Compound & Space group & System & Functional & Result \\
\hline
TiPtSi & Pnma & point defect Zr$_{Ti}$, 1-in-8 replacement & DFT (LDA) & computed gap between filled and empty levels 0.000 eV \\
In$_2$Ga$_6$As$_5$Sb$_3$ & P3m1 & point defect Ge$_{Sb}$ (next to 1 Ga and 3 In), 1-in-9 replacement & vdW-DF-C09 & computed gap between filled and empty levels 0.000 eV \\
silver thiophosphate & Pmn2$_1$ & point defect Si$_{S}$ (site 2 of 3), 1-in-16 replacement & DFT-HSE06 & computed gap between filled and empty levels 0.632 eV \\
RbH$_4$VO$_2$F$_4$ & C2/c & neutral point defect Vac$_{H}$ (site 1 of 2), 24 atoms/cell & DFT-HSE06 & computed gap between filled and empty levels 2.510 eV; net spin moment of the cell 3 μB; largest spin moment on one atom 1.873 μB \\
K$_4$CdBi$_2$ & R-3m & neutral point defect V$_{Cd}$, 28 atoms/cell & DFT-HSE06 & computed gap between filled and empty levels 0.455 eV; net spin moment of the cell 0.000 μB; largest spin moment on one atom 0.000 μB \\
CaB$_2$GeO$_6$ & R-3 & point defect In$_{Ge}$, 1-in-4 replacement & DD-r2SCANH & computed gap between filled and empty levels 0.000 eV; net spin moment of the cell 1 μB; largest spin moment on one atom 0.091 μB \\
AgSeF5 & Cc & neutral Se-on-Ag antisite, 28-atom cell & DFT-HSE06 & computed gap between filled and empty levels 2.804 eV; net spin moment of the cell 3 μB; largest spin moment on one atom 2.006 μB \\
ZnReF$_6$ & R-3 & - & PBE0 & computed gap between filled and empty levels 4.850 eV; largest spin moment on one atom 1.548 μB \\